Calculated properties

Nb$_6$AlIn [Pm$\bar{3}$] was studied in PW91 (remark: doubtful: the cell and its end members may not have kept one structure), where its mixing enthalpy with respect to Pm$\bar{3}$n Nb$_3$Al and Pm$\bar{3}$n Nb$_3$In equals 1.358 meV per atom.